Simulation summary

Calculations on the reaction Mo(N(CH3)2)4(g) + 3 BH3(g) → Mo(s) + 3 BH2N(CH3)2(g) + HN(CH3)2(g) + H2(g) with ωB97M-V with measured sublimation enthalpies (remark: this method missed its lab check) yield an enthalpy change of the reaction at 298 K of -7.32 eV.

Calculations on a substrate-free (100) film of beta-Ga₂O₃ (C2/m) made up of 6 cationic layers (indexed using lattice parameters 12.2, 3.0 and 5.8 Å, 2×1 simulation cell, 4 H₂O per 35 Å² added to each of the two surfaces) with r2SCAN+rVV10 (remark: not checked against measurements) yield a mean surface M–(μ_3-O) bond distance of 1.92 Å, a mean Bader charge qB of μ_3-O at the surface of -1.30 e, a mean cation–OH bond distance for 1-fold coordinated OH at the surface of 1.94 Å, an average Bader charge on surface OH species coordinated to 1 metal atom of -0.68 e, a mean metal–ligand bond length of surface OH species attached to 3 metal centres of 2.14 Å and an avg. OH Bader charge (at the surface, bound to 3 cations) of -0.66 e.